First-principles data

Calculations on substitutional Mn on the Ga site at the (111) intrinsic stacking fault in gallium arsenide (GaAs) (F-43m) (charge state -1) with r2SCAN (VASP) yield a Bader charge of Mn (on the site nearest the fault plane) of 0.9 e, a shortest Mn-As distance (on the site nearest the fault plane) of 2.495 Å, a displacement of Mn off its site (on the site nearest the fault plane) of 0.01 Å, a Bader charge of Mn (far from the fault) of 0.9 e, a shortest Mn-As distance (far from the fault) of 2.488 Å and a displacement of Mn off its site (far from the fault) of 0.00 Å. Calculations on hydrogen interstitial (H_i) in amorphous In-Zn oxide with In:Zn = 1:1 (162-atom model no. 3) with HSE06 + transition-state theory with r2SCAN prefactors (remark: a learned potential made the glass; the activation energy is too high, to judge by measurements) yield an activation energy of the defect's diffusivity (charge +1, 100 to 400 °C) of 1.03 eV and a log10 of the diffusivity's Arrhenius prefactor in cm²/s (charge +1, 100 to 400 °C) of -1.4. Calculations on the intermediate in the aqueous cleavage of the Si-O bond of Si(OSi(OH)3)2(OH)-OSi(OH)3 (a cluster model of SiO2) by HF with H3O⁺ (3 further explicit waters, etchant at 1 mol/L, its parts already together, associative path; at this point: adduct) with B3LYP-D4/C-PCM yield a Si-O distance (bond to the leaving group) of 1.659 Å, a Si-F distance (new bond) of 1.786 Å and an angle between the new bond and the bond to the leaving group of 89 degrees. With r2SCAN+rVV10, we obtain for antipolar orthorhombic (Pbca) Hf0.5Zr0.5O2 with Si on 6.25% of the cation sites and uncompensated vacancies on 3.12% of the O sites (stress-free, one quasi-random Hf15Zr15Si2O62 cell) (remark: not checked against measurements; the polar phase is strongly distorted) an energy relative to the polar Pca21 phase of 28.2 meV per formula unit. Calculations on a Zn atom (bonded to 4 O at 1.91 to 2.02 Å) in a-In–Ga–Zn–O with cation ratio In:Ga:Zn = 1:1:2 (undefected host, quenched structure no. 5) with r2SCAN (remark: such values missed their lab check; a learned potential made the glass) yield a quadrupole coupling C_Q of ⁶⁷Zn of 17.1 MHz and a field-gradient asymmetry η of 0.59. Calculations on a Zr atom (in C9H24N3Zr; bonded to 3 N, and to 3 O of the surface) of reacted Zr(NEtMe)4 (split into C9H24N3Zr (on O and Si) and C3H8N (on Si)) on dehydrated a-SiO₂ (strained, exposed Si sites, 1.4 free OH nm⁻²) (0.69 nm⁻² coverage) with PBEsol ΔSCF on r2SCAN+rVV10 geometries (remark: its lab check passed, but had no case like this; one small patch, and a learned potential made the glass; the surface is metastable, as it has a lower form; its calibration, in a metal, may not carry over; other products may be lower; less sure for a transition metal in a compound) yield a core-level Zr 3d5/2 binding energy (from the vacuum level of the adsorbate-free surface, calibrated to one measured line) of 185.84 eV. Calculations on an O atom (bonded to 3 In and 1 Zn; 2.88 Å from the defect) at interstitial H (charge +1; as a hydroxyl; nearest metals In at 2.4 Å, Zn at 2.5 Å, In at 2.6 Å, Zn at 2.9 Å and In at 3.2 Å) in amorphous In-Zn oxide (In:Zn = 5:1) with r2SCAN (remark: not checked against measurements; a learned potential made the glass; without the cell's charged background, about 0.2 eV higher per unit of positive charge; with the core hole its sign may differ) yield an initial-state O 1s binding-energy shift (relative to its element's mean in the defect-free film) of 0.39 eV and an initial-state O 1s binding-energy shift (relative to the same atom without the defect) of 0.06 eV. Calculations on the gas-phase reaction CoCp(CO)2 → CoCp(CO) + CO with ωB97M-V//PBE0-D3(BJ) in PySCF (remark: this method missed its lab check; unsure, as CCSD(T) disagrees) yield a reaction enthalpy at 298 K of 99.0 kJ/mol. With r2SCAN+rVV10, we obtain for AlCl₃ on hydroxylated monoclinic HfO₂(001) with 7.6 bridging OH per nm² (intact molecule, surface coverage 0.95 nm^-2) (remark: at best metastable, as a reacted form is lower in r2SCAN+rVV10) a net Bader charge on the adsorbate of 0.07 e and a vacuum level shift on adsorption of 0.74 eV. Calculations on carbon (C) (Fd-3m) (uniaxial strain ⊥ (111), zero transverse strain) with r2SCAN yield a lowest phonon frequency (over a small supercell's wavevectors without the translations, negative if imaginary, at 12% tensile strain) of 14.08 THz. With RPBE//r2SCAN+rVV10, we obtain for the reaction Mo* + 3 Hhfac(g) → Mo(hfac)3(g) + 1.5 H2(g) at the added Mo atom (originally bonded to 4 Mo) on Mo(110) (one adatom) (simulation cell with a 1.75 nm² cross-section parallel to the surface) (remark: not checked against measurements) an overall reaction energy per atom removed of -1.19 eV. With PBEsol, we obtain for the Al-terminated θ-CuAl2(110) / 4 atomic planes of hcp Ru(0001) / Al-terminated θ-CuAl2(110) junction (bottom → top, 1:3:1 surface cells, ε_max = 3.1%, close-packed rows ∥) (remark: the same calculation in r2SCAN missed its lab check; an idealized interface) a work of adhesion (between the Ru and the upper CuAl2) of 3.75 J/m². With PBEsol, we obtain for randomly distributed substitutional Si on Ir sites in iridium monosilicide (IrSi) (Pnma) (12.0 defects per 100 lattice sites, i.e. 24% of the Ir sublattice) (remark: a cell changed shape, which a film might not allow) a typical distance from Ir to the nearest Ir of 2.84 Å, a typical distance from Ir to the nearest Si of 2.37 Å and a typical distance from Si to the nearest Si of 2.49 Å. Calculations on the reaction Ru(Me-amd)(CO)2* → Ru(CO)2* + Me-amd* on Ru(10-15) (Me-amd: N,N'-dimethylacetamidinate) with rev-vdW-DF2 (remark: this method missed its lab check) yield an activation barrier from the adsorbed reactant of 0.22 eV. Calculations on SiMe3(OMe) adsorbed on hydroxylated anatase TiO2(001), with 4.7 terminal OH per nm² (coverage 0.78 per nm², intact) with r2SCAN+rVV10 (remark: the real surface's reconstruction is left out) yield a deformation energy of the surface of 0.08 eV, a deformation energy of the adsorbate of 0.03 eV, an interaction energy of the deformed adsorbate and surface of -0.97 eV and a nonlocal dispersion term of the adsorption energy of -0.32 eV. Calculations on tetragonal (P42/nmc) HfO2 with Si on 6.25% of the cation sites and uncompensated vacancies on 1.56% of the O sites (stress-free, one quasi-random Hf30Si2O63 cell) with r2SCAN (remark: not checked against measurements; the tetragonal cell is distorted, and is tetragonal only on average) yield a shortest edge of the pseudocubic cell of 5.032 Å, a middle edge of the pseudocubic cell of 5.052 Å and a longest edge of the pseudocubic cell of 5.201 Å. Calculations on an O vacancy with added 2 H near the interface of amorphous HfO2 on amorphous InGaZn4O7 (1.8 Å into the amorphous HfO2 from interface 1) with HSE06 (remark: one site in one model; one charge is only metastable; the passivant doesn't stay bonded at the defect; this method missed its lab check) yield a transition level above valence band of amorphous InGaZn4O7 (+4/+2) of 3.10 eV. With r2SCAN with semicore states, we obtain for an O atom (bonded to 4 In at 2.11 to 2.30 Å) (the lower in coupling of 2 such) in amorphous In-Ga-Zn oxide (In:Ga:Zn = 10:1:1) (defect-free, quenched sample 3) (remark: such values missed their lab check; a learned potential made the glass) a quadrupole coupling C_Q of ¹⁷O of 1.22 MHz. With ωB97M-V//ωB97X-D3(BJ), we obtain for the gas-phase dissociation Zr(OMe)4(NH3)⁺ → Zr(OMe)3(NH3)⁺ + OCH3 (remark: not checked against measurements) a dissociation energy at 0 K of 1.00 eV. With r2SCAN, we obtain for an O atom (bonded to 1 In, 1 Ga and 1 Zn; 3.08 Å from the defect) at interstitial H (charge +1; as a hydroxyl; nearest metals Ga at 2.4 Å, In at 2.6 Å, In at 2.6 Å, Zn at 2.7 Å and Zn at 2.9 Å) in amorphous In-Ga-Zn oxide (In:Ga:Zn = 1:3:6) (remark: such values missed their lab check; a learned potential made the glass) a quadrupole coupling C_Q of ¹⁷O of 5.08 MHz and a field-gradient asymmetry η of 0.46. Calculations on the gas-phase reaction AsI3 + NH3 → AsI2(NH2) + HI with transition-state theory on ωB97M(2)//PBE0-D3(BJ) (remark: not checked against measurements; the saddle lies below the separated products; the barrier from the reactants' complex may be much higher) yield a log10 of the rate per molecule in s⁻¹ under 100 Pa of the co-reactant (200 °C) of -3.4, a log10 of the rate per molecule in s⁻¹ under 100 Pa of the co-reactant (300 °C) of -2.3 and a log10 of the rate per molecule in s⁻¹ under 100 Pa of the co-reactant (400 °C) of -1.4. With harmonic transition-state theory on RPBE//rev-vdW-DF2, we obtain for the reaction N2* → 2 N* on Si-terminated C49-TiSi2(021) (axes a < c < b) a log10 of the backward rate constant in s⁻¹ (300 °C, per site at unit coverages) of -7.6 and a log10 of the reaction probability per collision from the gas (300 °C) of -9.0. With ωB97M-V//PBE0-D3(BJ), we obtain for the gas-phase reaction Cu(hfac)2(NCMe) → Cu(hfac)2 + MeCN (NCMe: acetonitrile, hfac: hexafluoroacetylacetonato) (remark: this method missed its lab check) a bond dissociation enthalpy at 298 K of 44.7 kJ/mol, a Gibbs energy of reaction at 298 K and 1 bar of 5 kJ/mol, a Gibbs energy of reaction at 500 K and 1 bar of -25 kJ/mol and a Gibbs energy of reaction at 700 K and 1 bar of -56 kJ/mol. Calculations on the breaking in water of the silicon–oxygen bond of Si(OH)₂F-OSi(OH)₃, a cluster mimicking SiO₂, by NH₂OH binding through its own oxygen (3 additional explicit H₂O, etchant at 1 mol L⁻¹, associative reaction path) with PBE0-D3(BJ)/SMD//B3LYP-D4 (remark: this method missed its lab check) yield a Gibbs energy barrier at 25 °C (largest rise from the reactants or any minimum reached first) of 79.4 kJ/mol and a log10 of the Eyring rate per bond in s⁻¹ (25 °C, 1 mol/L of etchant) of -1.1.